DFT results

We ran r²SCAN on F solute at the Σ3 (112)[1-10] STGB in fcc Al (1 solute atom per 0.78 nm²) (remark: this method missed its lab check) and found that its E<sub>seg</sub> at the most favorable segregation site, relative to a substitutional site in bulk Al (negative if bound) is -0.53 eV.